aqueous oxidation of the Ge-Ge bond of Ge(OH)2-Ge on an edge of a ten-atom cage cut from germanium and capped with H, as on a (100) face (a cluster model of germanium) by H2O2, one-step oxidation, [etchant] = 1 M, 3 extra explicit H2O / ωB97M-V/C-PCM//B3LYP-D4 (remark: this method missed its lab check; ωB97M-V's barriers for Ge and SiGe are far above those from measured etch rates) / largest free energy barrier at 25 °C measured from the reactants or any preceding minimum: 127.7 kJ/mol / decadic logarithm of the Eyring–Polanyi rate per bond in s⁻¹ at 25 °C with etchant at 1 mol dm⁻³: -9.6
wurtzite AlN (P6_3mc), C-Si pair (C_N–Si_Al), charge +1, spin 1/2, about Cs symmetry, nucleus: N with 4 Al at 1.88 to 1.91 Å, 3.02 Å from the atom with the most spin, mean of 2 alike / DD-PBE0 on HSE06 geometries / ¹⁴N isotropic hyperfine coupling constant: 4.70 MHz / axial part b of the ¹⁴N hyperfine interaction (A∥ = a_iso + 2b): 2.77 MHz / CQ(¹⁴N): 0.28 MHz / net spin within the atom's Voronoi cell: 0.050 electrons
perovskite-type BaZrO3 in which zinc replaces 1 of the barium atoms in 8 formula units, P1, zero stress / r2SCAN+rVV10 (remark: not checked against measurements) / O contribution to the valence band maximum: 0.99 / Zr weight at the conduction band minimum (CBM): 0.80 / O weight at the conduction band minimum (CBM): 0.09 / Ba weight at the conduction band minimum (CBM): 0.06 / Zn weight at the conduction band minimum (CBM): 0.05
Mg3CdTe4 (P-43m), substitutional Sb on the Mg site, ordered alloy, chemical potentials referenced to the elemental phases / rev-vdW-DF2 with HSE06 band edges (remark: not checked against measurements) / defect formation energy with EF halfway between the VBM and CBM: 2.84 eV / thermodynamically stable charge state at EF = E_VBM + Eg/2: 1 e
Si3H8* → SiH3SiHSiH3* + H* on Co/Si-terminated CoSi(100) with 4.3 preadsorbed PF3 per nm², in-plane cell area 1.17 nm² / rev-vdW-DF2 (remark: this method missed its lab check on clean surfaces' barriers; further bonds break past the saddle) / ETS − EIS, with the adsorbed reactant as initial state: 1.28 eV / apparent activation energy relative to the gas-phase reactant: 0.10 eV
Ru(acac)2(CO)2 adsorbed on Ru(0001) precovered with 15.7 Zn per nm², 1.59 nm² cell, acac: acetylacetonate / rev-vdW-DF2 / q_ads (Bader): -0.09 e / ΔWF on adsorption: -0.43 eV / ω_max of the adsorbate (harmonic): 3111 1/cm
diamond cubic Si, interstitial B atom, q = -1, no scattering by free electrons or holes / PBEsol (partly with r2SCAN force constants) + T-matrix and Boltzmann transport (remark: the same calculation in r2SCAN missed its lab check on dopants that give free carriers; rough, as it's largely extrapolated to long waves; rough, as its electronic state depends on the k-points; sensitive to a small gap between the defect's levels) / lattice thermal conductivity at 300 K for a defect concentration of 1 × 10²¹ cm⁻³: 20.2 W/(m·K)
first transition state in the aqueous cleavage of the Si-B bond of SiH2(OH)-BH3⁻ (a cluster model of boron-doped silicon) by F⁻ with NH4⁺, 3 further explicit waters, etchant at 1 mol/L, its parts already together, direct path with no adduct; at this point: 2 H transfers / B3LYP-D4/C-PCM / Si–B_LG distance (LG: leaving group): 2.003 angstrom / imaginary frequency magnitude: 631 1/cm